{"formula": "Sn3WSe8", "sg": "P-3m1", "xc": "optB88-vdW", "average DOS within approximately ±0.4 eV of the Fermi level [states/eV per atom]": 0.462}
{"formula": "cubic BaNbO3", "case": "germanium replacing niobium, 12.5% Ge substitution", "xc": "DFT (r2SCAN)", "average DOS within approximately ±0.4 eV of the Fermi level [states/eV per atom]": 0.269}
{"formula": "Sr2Au3AgGa4", "sg": "P-4m2", "case": "neutral missing gold atom (5-fold site), 30-atom simulation cell", "xc": "TM", "average DOS within approximately ±0.4 eV of the Fermi level [states/eV per atom]": 0.470}
{"formula": "YPd3Ga4", "sg": "P4/mmm", "xc": "DFT (r2SCAN)", "average DOS within approximately ±0.4 eV of the Fermi level [states/eV per atom]": 0.453}
{"formula": "AuInSn", "sg": "P6_3mc", "case": "zinc replacing gold, site fraction 1/8", "xc": "MS-B86bl", "average DOS within approximately ±0.4 eV of the Fermi level [states/eV per atom]": 0.399}
{"formula": "Ba2Ga3Sn5", "sg": "C222", "xc": "hybrid DFT (HSE06)", "average DOS within approximately ±0.4 eV of the Fermi level [states/eV per atom]": 0.355}
{"formula": "NiAu4Cu2", "sg": "I4/mmm", "case": "Cd substituting for Au, 6.25% Cd", "xc": "WC", "average DOS within approximately ±0.4 eV of the Fermi level [states/eV per atom]": 0.483}
{"formula": "CaLa3Pt8", "sg": "R3m", "xc": "rev-vdW-DF2", "average DOS within approximately ±0.4 eV of the Fermi level [states/eV per atom]": 0.541}
{"formula": "Ti8CN4", "sg": "R-3m", "case": "neutral missing nitrogen atom (site 2 of 2), 26-atom simulation cell", "xc": "DFT (PBEsol)", "average DOS within approximately ±0.4 eV of the Fermi level [states/eV per atom]": 0.617}
{"formula": "Ti2Nb5Mo", "sg": "I4/mmm", "case": "Ta substituting for Nb (8-fold site), 4% Ta", "xc": "DFT (r2SCAN)", "average DOS within approximately ±0.4 eV of the Fermi level [states/eV per atom]": 1.387}
{"formula": "Rh2CoAl3", "sg": "P4/mmm", "case": "neutral Co vacancy, 24-atom cell", "xc": "DFT (r2SCAN)", "average DOS within approximately ±0.4 eV of the Fermi level [states/eV per atom]": 0.273, "spin polarisation near the Fermi level [%]": 7.02, "total spin moment per cell [μ_B]": 1.506, "highest spin moment of any atom [μ_B]": 0.832}
{"formula": "ScTeSe", "sg": "Cmcm", "case": "phosphorus replacing tellurium, 25% P substitution", "xc": "DFT (r2SCAN)", "average DOS within approximately ±0.4 eV of the Fermi level [states/eV per atom]": 0.182}
{"formula": "Y6Si2PTe3", "sg": "C2/m", "xc": "DFT (r2SCAN)", "average DOS within approximately ±0.4 eV of the Fermi level [states/eV per atom]": 0.231}
{"formula": "Zr5BSn3", "sg": "P6_3/mcm", "xc": "DFT (r2SCAN)", "average DOS within approximately ±0.4 eV of the Fermi level [states/eV per atom]": 0.580}
{"formula": "Sr2Pt4PdGa3", "sg": "P-4m2", "case": "neutral missing strontium atom, 30-atom simulation cell", "xc": "DFT (PBEsol)", "average DOS within approximately ±0.4 eV of the Fermi level [states/eV per atom]": 0.394}
{"formula": "Pt4GeSi", "sg": "P4/mmm", "case": "In substituting for Ge, 1 in 4", "xc": "hybrid DFT (HSE06)", "average DOS within approximately ±0.4 eV of the Fermi level [states/eV per atom]": 0.239}